{"compound": "Sb2STe2", "space_group": "Pm", "system": "sheet, 1 monolayer", "method": "r²SCAN+D3(BJ)", "computed bandgap energy [eV]": 1.01}
{"compound": "(100)-oriented ordered Cd0.8Zn0.2S surface", "space_group": "Imm2", "system": "slab thickness = 6.1 Å", "method": "HSE06 hybrid DFT", "computed bandgap energy [eV]": 2.85}
{"compound": "(11-20)-oriented barium fluorotitanate surface", "space_group": "R-3m", "system": "slab thickness = 7.4 Å", "method": "HSE06 hybrid DFT", "computed bandgap energy [eV]": 7.11}
{"compound": "ZnCo3Te4O12", "space_group": "P-1", "method": "HSE06 hybrid DFT", "remark": "not the ground state", "computed bandgap energy [eV]": 3.79}
{"compound": "(010)-oriented barium manganese tetrafluoride surface", "space_group": "Cmc21", "system": "slab thickness = 7.5 Å", "method": "r²SCAN+rVV10", "remark": "not the ground state", "computed bandgap energy [eV]": 2.87}
{"compound": "YIn6", "space_group": "P4/nbm", "system": "(100) surface, 9.8 Å film", "method": "DFT-LDA", "computed bandgap energy [eV]": 0.00}
{"compound": "Mo2SeTe3", "space_group": "P2/m", "system": "sheet, 4 layers", "method": "HSE06 hybrid DFT", "computed bandgap energy [eV]": 1.16}
{"compound": "CaThI6", "space_group": "C2/m", "system": "sheet, layer count 3", "method": "HSE06+D3(BJ)", "computed bandgap energy [eV]": 3.56}
{"compound": "VMoSi", "space_group": "P-62m", "system": "(10-10) surface, 17.2 Å film", "method": "r2SCAN meta-GGA", "computed bandgap energy [eV]": 0.00}
{"compound": "(100)-oriented CaIrGa3 surface", "space_group": "I4mm", "system": "slab thickness = 4.2 Å", "method": "r²SCAN+SOC", "computed bandgap energy [eV]": 0.00}
{"compound": "β-technetium(III) chloride", "system": "sheet, 1 monolayer", "method": "HSE06+D3(BJ)", "remark": "doubtful", "computed bandgap energy [eV]": 0.96}
{"compound": "NiGaF6", "space_group": "R-3", "method": "HSE06 hybrid DFT", "computed bandgap energy [eV]": 1.94}
{"compound": "PtPd4Cu4", "space_group": "I4/mmm", "system": "(001) surface, 5.6 Å film", "method": "HSEsol", "computed bandgap energy [eV]": 0.00}
{"compound": "(100)-oriented MgZn2Al2 surface", "space_group": "I4/mmm", "system": "slab thickness = 5.8 Å", "method": "DFT-LDA", "computed bandgap energy [eV]": 0.00}
{"compound": "NbAl2W12", "space_group": "I4/m", "method": "OFR2", "computed bandgap energy [eV]": 0.00}
{"compound": "(010)-oriented lithium cyanide surface", "space_group": "Pnma", "system": "slab thickness = 9.1 Å", "method": "HSE12", "computed bandgap energy [eV]": 8.01}
{"compound": "MgHgS2", "space_group": "Cm", "system": "(010) surface, 4.1 Å film", "method": "HSE06 hybrid DFT", "computed bandgap energy [eV]": 3.14}
{"compound": "(010)-oriented OsBiSe surface", "space_group": "P21/c", "system": "slab thickness = 12.8 Å", "method": "r2SCAN meta-GGA", "computed bandgap energy [eV]": 0.22}
{"compound": "CaRuNiSi2", "space_group": "I-4m2", "method": "BLYP", "computed bandgap energy [eV]": 0.00}
{"compound": "Nb3MoNi2Cu2", "space_group": "P4mm", "method": "HSE06 hybrid DFT", "computed bandgap energy [eV]": 0.00}
{"compound": "chromium monogermanide", "system": "(10-10) film, about 12 Å thick, with lead in place of the outermost germanium", "method": "r2SCAN meta-GGA", "remark": "doubtful", "computed bandgap energy [eV]": 0.00}
{"compound": "Sr2MgAu", "system": "(110) film, around 8 Å in thickness, indices relative to the ordered structure's axes, outermost Au exchanged for Cu", "method": "WC", "computed bandgap energy [eV]": 0.00}
{"compound": "(100)-oriented Mg2AgGaSe4 surface", "space_group": "I-42m", "system": "slab thickness = 11.9 Å", "method": "mBEEF", "computed bandgap energy [eV]": 1.52}
{"compound": "(100)-oriented YMnPdSi2 surface", "space_group": "I-4m2", "system": "slab thickness = 6.0 Å", "method": "HSE06 hybrid DFT", "computed bandgap energy [eV]": 0.00}
{"compound": "(001)-oriented ZrNiSi surface", "space_group": "I4/mmm", "system": "slab thickness = 12.9 Å", "method": "r2SCAN meta-GGA", "computed bandgap energy [eV]": 0.00}
{"compound": "(100)-oriented CaInO2Cl surface", "space_group": "C2/m", "system": "slab thickness = 16.2 Å", "method": "DFT (PBEsol)", "computed bandgap energy [eV]": 2.08}
{"compound": "(11-20)-oriented SnGeSeTe surface", "space_group": "R3m", "system": "slab thickness = 6.3 Å", "method": "LAK", "computed bandgap energy [eV]": 0.76}
{"compound": "Sc6PtSe5", "space_group": "C2/m", "method": "HSE06 hybrid DFT", "computed bandgap energy [eV]": 0.00}
{"compound": "TaVCo", "space_group": "P4/nbm", "method": "HSE12", "computed bandgap energy [eV]": 0.00}
{"compound": "rubidium pentafluoroantimonate(III)", "space_group": "Cmcm", "method": "HISS+SOC", "computed bandgap energy [eV]": 6.66}
{"compound": "Zr2TiS3Se3", "space_group": "Cm", "system": "sheet, 1 monolayer", "method": "HSE06+D3", "computed bandgap energy [eV]": 0.98}
{"compound": "(100)-oriented CoPtNi2 surface", "space_group": "I4/mmm", "system": "slab thickness = 9.0 Å", "method": "optB88-vdW", "computed bandgap energy [eV]": 0.00}